monoclinic Hf2NbNiSi4 in Pm | WC | density of states within about 0.2 eV of the Fermi energy 0.462 states/eV per atom
MgPbSe2 in R3m | RPBE+U | V/N 34.3 Å³ per atom
tetragonal TaIrCo2 in P4/mmm | SevenNet-0 (machine-learned potential) | elastic stiffness constant C44 72.10 GPa | polycrystalline Poisson's ratio ν (Hill average) 0.377 | aggregate compressional wave velocity V_P 4.461 km s⁻¹ | v_t (polycrystal) 1.983 km s⁻¹ | elastic Debye temperature θ_D 282.4 K
orthorhombic ordered Mg2Hf0.5Ti0.5Se4 in P222_1 | DFT (r2SCAN) | theoretical density 4.700 g/cm³ | mean nearest-neighbour (NN) spacing 2.568 Å | a-axis lattice constant 7.850 Å | b-axis lattice constant 7.850 Å | lattice parameter c 10.96 Å | mean distance between the selenium site and the 4 closest atoms 2.646 Å